DFT results

| formula | system | functional | remark | result |
|---|---|---|---|---|
| I atom transfer from adsorbed Al(CH2CHCH2)I2 to the Al-terminated Ni2Al3(10-11) surface, leaving Al(CH2CHCH2)I* | - | rev-vdW-DF2 | this method missed its lab check | intrinsic activation energy of the surface step, from the adsorbed reactant 0.41 eV; apparent activation energy relative to the gas-phase reactant -2.90 eV |
| Al(CH3)2Cl(ad) → Al(CH3)2(ad) + Cl(ad) on Al/Rh-terminated RhAl(110) precovered with 11.9 × 10¹⁴ F atoms/cm² | surface cell area 1.01 nm² | r2SCAN+rVV10//rev-vdW-DF2 | the same calculation in rev-vdW-DF2 missed its lab check on clean surfaces' barriers; the surface itself rearranges; the layer rearranges into a higher form than its reference, and a lower one may exist; an adsorbed state may be short-lived; it may split as it lands; the layer has a lower arrangement that the search missed; may include a further rebuilding of the surface | intrinsic activation energy of the surface step, from the adsorbed reactant 0.40 eV |
| SiH2Cl2(ads) → SiHCl2(ads) + H(ads) on CoSi2(111) (Si termination, Co precoverage 5.4 nm⁻²) | surface cell area 1.12 nm² | r2SCAN+rVV10//rev-vdW-DF2 | the same calculation in rev-vdW-DF2 missed its lab check on clean surfaces' barriers; may include the slab's own magnetism; an adsorbed state may be short-lived; it may split as it lands | intrinsic activation energy of the surface step, from the adsorbed reactant 0.03 eV |
| HCOOH* → HCOO* + H* on Rh(211) with 1.7 hfac ligands per nm² preadsorbed | 1.78 nm² cell, hfac: hexafluoroacetylacetonate | rev-vdW-DF2 | this method missed its lab check on clean surfaces' barriers; the layer has a lower arrangement that the search missed; the search may have missed a lower arrangement of the layer | intrinsic activation energy of the surface step, from the adsorbed reactant 0.55 eV; ETS − E(separately adsorbed products) 1.26 eV |
| dissociation step Si2H6(ad) → 2 SiH3(ad) on Ru(0001) initially covered with 1.9 × 10¹⁴ acac per cm² | 1.59 nm² cell, acac: acetylacetonate | r2SCAN+rVV10//rev-vdW-DF2 | the same calculation in rev-vdW-DF2 missed its lab check on clean surfaces' barriers; an adsorbate has partly split; it may split as it lands; the barrier may be too high, as the path starts above the reactants' lowest state; an earlier saddle may be higher | intrinsic activation energy of the surface step, from the adsorbed reactant 0.97 eV |
| reaction Ti(N(CH3)2)3(Cp)* → Ti(CH3NCH2)(N(CH3)2)2(Cp)* + H* on Si-terminated C54-TiSi2(111) precovered with 2.8 (Cp) per nm² | surface cell area 1.82 nm² | optB88-vdW//rev-vdW-DF2 | the same calculation in rev-vdW-DF2 missed its lab check on clean surfaces' barriers | intrinsic activation energy of the surface step, from the adsorbed reactant 0.95 eV; apparent activation energy relative to the gas-phase reactant 0.00 eV |
| H2O2* → OOH* + H* on Ir(111) with 1.9 hfac ligands per nm² preadsorbed | 1.61 nm² cell, hfac: hexafluoroacetylacetonate | r2SCAN+rVV10//rev-vdW-DF2 | the same calculation in rev-vdW-DF2 missed its lab check on clean surfaces' barriers; an adsorbed state may be short-lived; the barrier may be far too high, as the path may not begin at the reactant's lowest pose; only an estimate, as no saddle converged; a reactant or product has no intact minimum; further bonds break past the saddle | intrinsic activation energy of the surface step, from the adsorbed reactant 0.77 eV |
| the reaction MoO2I2* → MoO2I* + I* on Mo(110) precovered with 14.3 Al per nm² | 1.12 nm² cell | r2SCAN+rVV10//rev-vdW-DF2 | the same calculation in rev-vdW-DF2 missed its lab check on clean surfaces' barriers; it may split as it lands | intrinsic activation energy of the surface step, from the adsorbed reactant 0.51 eV |